DFT results

crystal  system  method  remark  result
amorphous In-Ga-O with In:Ga = 1:1  O atom (bonded to 3 In and 1 Ga; 2.65 Å from the defect) at interstitial H (charge +1; as a hydroxyl; nearest metals In at 2.7 Å, In at 2.7 Å, Ga at 2.8 Å, In at 2.8 Å and In at 2.9 Å)  r²SCAN  such values missed their lab check; a learned potential made the glass; includes a lasting rearrangement of the glass  ¹⁷O quadrupole coupling constant (C_Q) -2.13 MHz; quadrupolar asymmetry parameter η$_{Q}$ 0.72
N$_{2}$O adsorbed on a bare Si$_{0.5}$Ge$_{0.5}$(100) slab, p(2×2), dimers buckled  coverage 0.82 per nm², reacted: split into N2 (unbound) and O (on Si), 1 N-O bond opened  HSE06-D3//r²SCAN+rVV10  the same calculation in r2SCAN+rVV10 missed its lab check; one random arrangement of the alloy; other products may be lower  reactive adsorption energy relative to the gas-phase molecule (negative = exothermic) -4.35 eV